Calculated properties

When Sc2TeS2 in Fdd2 is calculated with r²SCAN, the G is 34 GPa and the Young's modulus (Y) is 83 GPa.

We ran r²SCAN on Ti4NbSe8 in P-3m1 and found that its G is 42 GPa and its Young's modulus (Y) is 101 GPa.

We ran r²SCAN on TiAlLaSrO6 in F-43m and found that its G is 127 GPa and its Young's modulus (Y) is 313 GPa.

We ran r2SCAN+rVV10 on ZnCl2 in P42/nmc and found that its G is 11 GPa and its Young's modulus (Y) is 28 GPa.

We ran r²SCAN on Ti5O7 in C2/m and found that its G is 112 GPa and its Young's modulus (Y) is 285 GPa.

We ran r²SCAN on hafnium dinitride (HfN2) in Pa-3 and found that its G is 116 GPa and its Young's modulus (Y) is 302 GPa.

We ran r²SCAN on Hf2LiN3 in Immm and found that its G is 140 GPa and its Young's modulus (Y) is 340 GPa.

We ran r2SCAN+rVV10 on KSnCl3 in Pnma and found that its G is 8 GPa and its Young's modulus (Y) is 21 GPa.